GGA-PBEsol run on C4 Mo1 V5 (P4/m) (remark: without LO-TO splitting) finished: top zone-centre optical mode = 623 cm⁻¹
MACE-MPA-0 (machine-learned potential) run on FePd6Au (P4/mmm) (remark: without LO-TO splitting) finished: top zone-centre optical mode = 204 cm⁻¹